compound, space group, case, functional, result
Hg₃TeSe₂, Cmc2₁, -3% [001] uniaxial strain, r2SCAN, volume 31.2 Å³/atom
Sr₄In₃AuN₄, I4mm, +1.5% (001) biaxial strain, MACE-MPA-0 (machine-learned potential), volume 21.1 Å³/atom
MgBe₂S₃, Cc, -, HSE06, computed smallest direct gap 4.383 eV; median energy of the optical transitions 8.488 eV
NbRhCu4, F-43m, -, PBEsol, density of states within about 0.2 eV of the Fermi level 0.314 states/eV per atom
ZrTi₂MoZn₂, Cmmm, +1.5% [001] uniaxial strain, r2SCAN+SOC, "density of states within about 0.2 eV of the Fermi level 0.861 states/eV per atom; energy relative to the unstrained cell 1.144 meV/atom; uniaxial stress, positive in tension 1.379 GPa"
Mn4FeRu3Ni4Sn4, P-43m, -, BEEF-vdW, net moment 1.19 μB/atom
Y₃Au₂Cd₃, P-62m, -, PBEsol, volume 23.2 Å³/atom
SrCu₂O₂, I4₁/amd, +2% (001) biaxial strain, PBEsol, volume 14.7 Å³/atom
LiO2, Pa-3, at 5 GPa, r2SCAN, density of states within about 0.4 eV of the Fermi level 1.147 states/eV per atom
Cu₂SiSe₄, I-42m, +2.4% (110) biaxial strain, PBEsol, volume 21.6 Å³/atom
YAgCuSn, F-43m, -, PBEsol, Poisson's ratio (Hill average) 0.374; longitudinal speed of sound in a polycrystal 3.922 km/s; transverse speed of sound in a polycrystal 1.762 km/s; elastic Debye temperature 221.3 K
Hf₂NbGa, Cmcm, at the lattice parameters of Hf₂NbAl, HISS, computed band gap 0.00 eV